First-principles data

* SrPd2InGe (space group P4/nmm): r²SCAN E_f -0.73 eV/atom
* Zr2V3Mn (space group R-3m): r²SCAN bandwidth of hyperbolic dispersion 0.00 eV, avg. Im ε_inter for λ from 800 to 2500 nm 45
* Sc-Ru-Pt compound Sc4Ru3Pt (space group R-3m): r²SCAN σ_abs/V for a small spherical nanoparticle in water at λ = 400–700 nm 16 μm²/μm³, σ_abs/V for a small spherical nanoparticle in water at λ = 700–1350 nm 7.6 μm²/μm³
* lithium hydroxide (space group P4/nmm): r2SCAN+rVV10 magnitude of the O quadrupole coupling constant 8.47 MHz, max. NQR freq. (O) 2.54 MHz, electric field gradient V_zz at H 4.68 ×10²¹ V/m², (V_xx − V_yy)/V_zz at the H site 0.00, magnitude of the H quadrupole coupling constant 0.324 MHz, max. NQR freq. (H) 0.243 MHz